| Formula | Symmetry | System | Functional | Remark | Formation energy [eV] |
|---|---|---|---|---|---|
| Pb6SSe3Te2 | P3m1 | neutral S-on-Se antisite (site 1 of 3), 48-atom cell, from the pure elements | LDA | - | -0.13 |
| Cd4S3Se | #215 | neutral selenium-site vacancy, 32-atom cell, from the pure elements | PBE | - | 2.73 |
| TiSi (titanium monosilicide) | #65 | neutral silicon antisite on the titanium site, 32-atom cell, Si-rich | PET-OMat-S (machine-learned potential) | - | 0.22 |
| Cu3N (cuprous nitride) | #221 | neutral nitrogen-site vacancy, 32-atom cell, Cu-rich | r²SCAN | - | 2.40 |
| Ge2N4Si | #122 | neutral interstitial nitrogen, 28-atom cell, from the pure elements | LDA | doubtful: it includes the strain energy of another functional's geometry | 3.45 |
| Li2CuO2 | Immm | neutral O vacancy, 25-atom cell, from the pure elements | MACE-MPA-0 (machine-learned potential) | - | 2.86 |
| AlAs5In4 | #8 | neutral indium-site vacancy (site 2 of 4), 30-atom cell, from the pure elements | PET-OMat-S+D3(BJ) (machine-learned potential) | - | 2.90 |
| FeB-type lanthanum monosilicide | - | neutral lanthanum-site vacancy, 32-atom cell, Si-rich | SevenNet-l3i5 (machine-learned potential) | - | 0.88 |